{"compound": "non-crystalline Si₃N₄ with 4.3 surface NH₂ and 4.3 surface NH per square nanometer", "system": "(cyclopentadienyl)tris(dimethylamido)hafnium adsorbed on a full inhibitor layer of CF3COOH (bound by CF3COOH + NH2* → C2O2F3* + NH3; 3.4 per nm²), 1.16 nm² surface unit cell", "method": "transition-state theory on optB88-vdW//r²SCAN+rVV10", "remark": "not checked against measurements; one patch of a glass that a learned potential made; the slab has a lower form; with estimated vibrations", "Arrhenius E_a for molecular desorption at 250 °C [eV]": 0.94, "log10 of the molecular desorption rate constant in s⁻¹ at 150 °C": 7.9, "log10 of the molecular desorption rate constant in s⁻¹ at 250 °C": 10.1, "log10 of the molecular desorption rate constant in s⁻¹ at 350 °C": 11.5}
{"compound": "diamond cubic elemental silicon", "space_group": "Fd3̄m, cubic", "system": "Yᵢ center, M_tot = 1 μ_B at q = +2, M_tot = 2 μ_B at q = +1", "method": "HSE06", "remark": "the spin is unsure; such barriers missed their lab check, and real ones can be far lower", "Marcus barrier height for electron trapping at the defect with charge +2 [eV]": 0.87, "Marcus barrier height for hole trapping at the defect with charge +1 [eV]": 1.20}
{"compound": "dissociative attachment of a free electron to InBrI (gas phase, products InBr⁻ and I)", "method": "ωB97M-V//ωB97X-D3(BJ)", "remark": "not checked against measurements", "0 K thermochemical threshold energy [eV]": 0.29}
{"compound": "[Zr(OH)₄(H₂O)₂](aq) + C₂H₂O₄(aq) = [Zr(C₂O₄)(OH)₂(H₂O)₃](aq) + H₂O", "system": "ligand, in any protonation state: oxalate", "method": "LC-ωPBE-D3(BJ)/SMD//B3LYP-D4 with no outer waters", "remark": "not checked against measurements, and ωB97M-V/SMD's mean absolute error on binding constants is 8.1 log units", "base-10 logarithm of the equilibrium constant at 25 °C": 15.1}
{"compound": "amorphous SiO₂ with 4.1 OH per 100 Å² of surface", "system": "bis(tert-butylimido)bis(dimethylamido)molybdenum adsorbed on a full inhibitor layer of acetic acid (bound by AcOH + OH* → C2H3O2* + H2O; 3.4 per nm²), 1.45 nm² surface unit cell, gas-phase pressure of 10 Pa", "method": "transition-state theory on r²SCAN+rVV10", "remark": "not checked against measurements; one patch of a glass that a learned potential made; the slab has a lower form; with estimated vibrations", "log10 θ_eq of the intact molecule at 250 °C, neglecting reactions": -8.2}
{"compound": "lanthanum–hafnium neutral-atom pair in isolation", "system": "head-on impact, CM-frame energies, lowest electronic state obtained", "method": "scalar-relativistic MP2", "remark": "not checked against measurements", "closest-approach distance at 300 eV [Å]": 1.000, "closest-approach distance at 1000 eV [Å]": 0.750}
{"compound": "fluorinated β-Ga2O3(010), with 11.6 F per nm²", "system": "reaction Ga(acnac)* + F* + Hacnac(g) → Ga(acnac)2* + HF(g) (acnac = 4-iminopent-2-en-2-olate) at a top Ga atom (originally bonded to 3 F and 2 O), 1.37 nm² cell", "method": "RPBE//r²SCAN+rVV10", "remark": "not checked against measurements; a state may be metastable; the surface is metastable, as it has a lower form", "ligand-uptake reaction energy [eV]": 0.92}
{"compound": "amorphous indium-gallium oxide (1:1 In:Ga)", "system": "Ga atom (bonded to 4 O at 1.83 to 1.89 Å), quenched, defect-free, sample ID 3", "method": "r2SCAN", "remark": "such values missed their lab check; a learned potential made the glass", "⁷¹Ga QCC (C_Q) [MHz]": 18.7, "electric field gradient asymmetry parameter": 0.40}
{"compound": "elementary step CH₂CH* + * → C₂H₂* + H* on Al₃Ti(110) with Al termination", "method": "rev-vdW-DF2", "r(C···H) of the scissile bond in the transition structure [Å]": 1.44, "imaginary frequency of the transition state (magnitude, rigid slab) [1/cm]": 754, "net QTAIM charge on the adsorbate in the transition state [e]": -2.46, "ZPE(TS) − ZPE(reactant state) [eV]": -0.13}
{"compound": "monoclinic hafnium(IV) oxide", "system": "Mg_Hf center, charge -1, spin 1/2, about C1 symmetry, nucleus: O with 2 Hf at 1.98 to 2.00 Å and 1 Mg at 2.13 Å, 2.77 Å from the atom with the most spin", "method": "r²SCAN on HSE06 geometries", "remark": "this charge is never the stable one", "eQV_zz/h at the ¹⁷O nucleus [MHz]": 1.34, "spin density integrated over the atom's Voronoi cell [electrons]": 0.039}
{"compound": "gaseous MoO2(OMe)2", "system": "name: dimethoxodioxomolybdenum", "method": "ωB97M-V//ωB97X-D3(BJ)", "remark": "not checked against measurements", "first vertical ionization energy [eV]": 10.91, "ionization energy (adiabatic) [eV]": 10.18, "EA_v [eV]": 0.15, "adiabatic electron affinity [eV]": 1.47, "VDE of the anion [eV]": 2.43}
{"compound": "hexagonal gallium mononitride", "system": "Ir_Ga center", "method": "DD-RSH-CAM", "shortest Ir–N separation, defect charge -1 [Å]": 2.11, "off-center displacement of Ir (charge state -1) [Å]": 0.10}
{"compound": "NH₂(ads) layer on Mo₂N(001) (β phase, Mo/N-term.)", "system": "1.08 nm² surface supercell", "method": "RPBE//rev-vdW-DF2", "remark": "not checked against measurements", "integral formation energy per adsorbate at 0.9 nm⁻², NH₃(g)/H₂(g) references [eV]": -0.49, "integral formation energy per adsorbate at 3.7 nm⁻², NH₃(g)/H₂(g) references [eV]": -0.52, "integral formation energy per adsorbate at 5.6 nm⁻², NH₃(g)/H₂(g) references [eV]": -0.51, "integral formation energy per adsorbate at 6.5 nm⁻², NH₃(g)/H₂(g) references [eV]": -0.46, "integral formation energy per adsorbate at 7.4 nm⁻², NH₃(g)/H₂(g) references [eV]": -0.44, "integral formation energy per adsorbate at 9.3 nm⁻², NH₃(g)/H₂(g) references [eV]": -0.30}
{"compound": "model Ru native oxide: disordered RuO₂ overlayer on Ru(0001), 3.8 OH per nm²", "system": "HfCl4 adsorbed on a full inhibitor layer of acetylacetone (enol) (bound by Hacac + OH* → C5H7O2* + H2O; 2.5 per nm²), 1.57 nm² surface unit cell", "method": "optB88-vdW//r²SCAN+rVV10", "remark": "not checked against measurements; its electronic state is in doubt; one patch of a glass that a learned potential made", "energy change on adsorption of the intact molecule (negative if bound) [eV]": -1.75}
{"compound": "gas-phase dissociative electron attachment e⁻ + hmds → (CH3)3SiN + SiMe3⁻", "system": "parent molecule: bis(trimethylsilyl)aminyl radical", "method": "B2GP-PLYP-D3(BJ)//ωB97X-D3(BJ)", "remark": "not checked against measurements", "0 K thermochemical threshold energy [eV]": 3.60}
{"compound": "O interstitial in amorphous In-Ga-Zn-O (In:Ga:Zn = 10:1:1)", "system": "peroxide dumbbell when relaxed at charge 0, O–In 2.29/2.37 Å at one end, O–Zn 2.07 Å and O–In 2.18/2.30 Å at the other", "method": "r2SCAN", "remark": "a learned potential made the glass; not checked against measurements, and a related check on crystals missed; one site in one model", "(-2/0) defect level above the top of the valence band [eV]": 0.50}